## low-density a-InGaZnO4 (ρ = 5.24 g/cm³), Zn atom (bonded to 4 O; to 5 O without the defect; 3.66 Å from the defect) at an O vacancy (charge 0; the missing O was bonded to 1 In, 1 Ga and 1 Zn; nearest metals Ga at 1.5 Å, In at 1.9 Å, Zn at 3.0 Å, Zn at 3.4 Å and Zn at 3.7 Å)
HSE06 on r2SCAN geometries results
remark: such values missed their lab check; a learned potential made the glass
⁶⁷Zn NQCC (C_Q): -21.5 MHz